PET-OMat-S (machine-learned potential) gives monoclinic Hf<sub>2</sub>SiC<sub>3</sub> in Cm a G<sub>Hill</sub> of 101.5 GPa, an E<sub>Hill</sub> of 257.7 GPa, a Poisson's ratio (Hill) of 0.269, a v<sub>L</sub> (polycrystal) of 5.812 km s⁻¹, a speed of sound (shear waves, polycrystal) of 3.266 km s⁻¹ and a Debye temperature derived from elastic moduli of 469.4 K.
PBE+D3(BJ) predicts that trigonal WMoS<sub>3</sub>Te in P3m1 ([1-100], [0001] shear strain component = +1.5%) has a hole effective mass (harmonic mean over directions) of 0.848 m_0, an energy relative to the unstrained structure of 0.298 meV/atom and a shear component of the stress tensor of 0.351 GPa.
DFT-PBE predicts that PbRuO3 in Pm-3m (on the lattice of BaRuO3) has a net magnetization of 0.43 μB per atom.
vdW-DF-cx predicts that hexagonal TaWS<sub>2</sub>Se<sub>2</sub> in P-6m2 has a DOS within ~0.2 eV of E<sub>F</sub> of 0.449 states/eV per atom.